DFT results

* Sr2SnGeTe4 (P2/m): r2SCAN+rVV10 bulk modulus divided by modulus of rigidity 1.63, longitudinal sound velocity v<sub>L</sub> 3.74 km s⁻¹, speed of sound (transverse waves) 2.18 km s⁻¹, average acoustic velocity 2.41 km s⁻¹, Θ<sub>D</sub> 223 K, minimum phonon thermal conductivity 0.43 W/(m K)
* LaRhGe (P2<sub>1</sub>/c): r2SCAN L* value 77, a* 0.00, yellowness (b*) 1, CIELAB chroma C* 1
* BaMgAsF (P4/nmm): r2SCAN shear modulus G 29.6 GPa, elastic modulus (E) 73.8 GPa, Poisson ratio (ν) 0.25, crystal density 4.57 g/cm3, bulk modulus 47.9 GPa, universal anisotropy index A^U 0.40
* Y<sub>2</sub>Sc<sub>3</sub>S<sub>4</sub> (P-3m1): r2SCAN (remark: metallic, and in good metals electrons carry most of the heat) bulk modulus divided by modulus of rigidity 1.85, longitudinal sound velocity v<sub>L</sub> 6.26 km s⁻¹, speed of sound (transverse waves) 3.51 km s⁻¹, average acoustic velocity 3.90 km s⁻¹, Θ<sub>D</sub> 425 K, minimum phonon thermal conductivity 0.99 W/(m K)